DFT results

When Hf<sub>2</sub>TiS<sub>4</sub>Se<sub>2</sub> (P3m1, No. 156) (on the lattice of Hf2SnS4Se2) is calculated with SevenNet-l3i5+D3(BJ) (machine-learned potential), the lowest optical phonon at the zone centre (negative if imaginary) is 17.98 cm⁻¹.

We ran DFT-HSE06 on Cs<sub>2</sub>KMoBrF<sub>5</sub> (I4mm, No. 107) (+3% biaxial strain in the (001) plane) and found that its lowest optical phonon at the zone centre (negative if imaginary) is 43.52 cm⁻¹.

We ran DFT (LDA) on HfS3 (P21/m) (+3% uniaxial strain along [100]) and found that its lowest optical phonon at the zone centre (negative if imaginary) is 71.69 cm⁻¹.

When lanthanum palladium arsenide (LaPdAs) (I4<sub>1</sub>md, No. 109) is calculated with SevenNet-0 (machine-learned potential), the lowest optical phonon at the zone centre (negative if imaginary) is 34.93 cm⁻¹.

When InGa<sub>3</sub>P<sub>2</sub>Sb<sub>2</sub> (P3m1, No. 156) (+3% biaxial strain in the (0001) plane, other dimensions held) is calculated with DFT-PBEsol, the lowest optical phonon at the zone centre (negative if imaginary) is 37.97 cm⁻¹.

When intermetallic In<sub>3</sub>Bi<sub>2</sub> (P-3m1, No. 164) (on the lattice of In3Sb2) is calculated with DFT-r2SCAN, the lowest optical phonon at the zone centre (negative if imaginary) is 42.89 cm⁻¹.

When intermetallic Cu<sub>2</sub>AuSn<sub>2</sub> (P3m1, No. 156) (at 3 GPa) is calculated with PET-OMat-S (machine-learned potential), the lowest optical phonon at the zone centre (negative if imaginary) is 45.54 cm⁻¹.

When YTeI (P4/nmm, No. 129) is calculated with DFT-PBEsol, the lowest optical phonon at the zone centre (negative if imaginary) is 22.53 cm⁻¹.